ZrHf$_3$S$_4$Te$_4$ [Cm, monoclinic] / rSCAN (remark: doubtful: it includes the strain energy of another functional's geometry) / formation enthalpy: -1.4 eV/atom
hcp Ru [P63/mmc], (10-10) surface, 9.3 Å film / GGA-PBEsol / density of states within about 0.2 eV of the Fermi energy: 1.223 states/eV per atom
ordered Sn$_{0.75}$Si$_{0.25}$S$_2$ [C2, monoclinic] / r2SCAN meta-GGA (remark: doubtful) / hole effective mass m$_h$* harmonically averaged over directions: 2.878 m0
CdBeSeTe [P3m1], Bi substituting for Se, 1 in 9 / GGA-PBE (remark: doubtful: the moment doesn't fit the electron count, so bands are partly filled on this k-mesh) / total spin magnetic moment of the cell: 0.750 μB / largest local magnetic moment (spin contribution): 0.082 μB
L21 SnCo$_2$Zr, (110) slab, film 6.6 angstroms in thickness / r²SCAN+rVV10 / density of states within about 0.2 eV of the Fermi energy: 0.613 states/eV per atom / spin polarization near the Fermi level: -16.91 % / largest local magnetic moment (spin contribution): 1.213 μB
rutile vanadium(IV) oxide [P4$_2$/mnm, tetragonal], (100) slab, film 11.3 angstroms in thickness / GGA-PBE / density of states within about 0.2 eV of the Fermi energy: 0.429 states/eV per atom / spin polarization near the Fermi level: 98.09 % / largest local magnetic moment (spin contribution): 1.260 μB
silver tin diselenide [R$\bar{3}$m, rhombohedral], (11$\bar{2}$0) slab, film 6.1 angstroms in thickness / GGA-PBE / calculated band gap: 0.0 eV
wurtzite CdTe [P63mc], (10-10) surface, 4.0 Å film / DFT-LDA (remark: doubtful: it includes the strain energy of another functional's geometry) / surface energy: 0.3 J m-2
NbS$_2$Cl$_2$ [C2/m, monoclinic], 2D slab, 1 monolayer / optB88-vdW / calculated smallest valence-to-conduction band gap at the same k-point: 1.521 eV
Ga$_5$BAs$_6$ [Pmm2, orthorhombic], neutral point defect B$_{As}$ (site 1 of 4), 24-atom cell, μ$_i$ = μ$_i$(pure element) / WC (remark: doubtful: it includes the strain energy of another functional's geometry) / formation enthalpy: 2.2 eV
Ca2TiSnO6 [P4/mmm] / HSE06 hybrid DFT / calculated band gap: 4.5 eV
Si$_8$C$_5$Ge$_3$ [P$\bar{4}$, tetragonal], point defect B$_{C}$ (site 4 of 4), on 1 of 10 sublattice sites / GGA-PBEsol / unit-cell edge length a: 4.830 Å / unit-cell parameter c: 9.511 Å / average distance from the impurity site to the 4 nearest atoms: 2.068 Å / ΔV$_{atom}$/V$_{atom}$: 1.176 %
ordered Sn$_{0.75}$Si$_{0.25}$ [R3m, rhombohedral] / GGA-PBE / volume: 32 Å³/atom
MoTi$_3$N$_2$ [Imm2, orthorhombic], (100) slab, film 6.2 angstroms in thickness / DFT-LDA / ⟨d$_{NN}$⟩: 1.984 Å / z$_{max}$ − z$_{min}$ of the slab's atomic positions: 4.392 Å / shortest interatomic contact: 1.940 Å
Ta$_2$ZrC$_3$ [P$\bar{3}$m1, trigonal], (10$\bar{1}$0) slab, film 5.5 angstroms in thickness / SCAN / calculated band gap: 0.0 eV
fluorite-type cobalt disilicide [Fm$\bar{3}$m, cubic], neutral point defect Si$_{Co}$, in the cobalt-rich limit, using a cell of 24 atoms / GGA-PBEsol / formation enthalpy: 3.3 eV